DFT results

amorphous TiO2, Mo on Ti's site, mean over sites, Fermi level at the valence band's top, against bcc Mo and ω-Ti; r²SCAN (remark: the same calculation in HSE06 failed its lab check; a learned potential made the glass); E_f (q = +2) -0.55 eV; E_f (q = +1) 1.65 eV; E_f (q = 0) 4.26 eV; E_f (q = -1) 7.19 eV
a-Hf₁₂.₅Al₂₅O₆₂.₅, phosphorus-for-aluminum substitution (P_{Al}), mean over sites, Fermi level at the valence band's top, against black P and fcc Al; r²SCAN (remark: the same calculation in HSE06 failed its lab check; a learned potential made the glass); E_f (q = +2) -0.52 eV; E_f (q = +1) 3.04 eV; E_f (q = 0) 4.81 eV; E_f (q = -1) 8.96 eV
a-Zr₃₃.₃₃O₆₆.₆₇, copper interstitial (Cuᵢ), mean over sites, Fermi level at the valence band's top, against fcc Cu; r²SCAN (remark: the same calculation in HSE06 failed its lab check; a learned potential made the glass); E_f (q = +3) -2.93 eV; E_f (q = +2) -2.54 eV; E_f (q = +1) -1.24 eV; E_f (q = 0) 2.42 eV; E_f (q = -1) 5.64 eV
a-Sc₄₀O₆₀, fluorine interstitial (Fᵢ), mean over sites, Fermi level at the valence band's top, against F2 molecules; HSE (remark: this method failed its lab check; a learned potential made the glass); E_f (q = 0) -1.32 eV; E_f (q = -1) -0.36 eV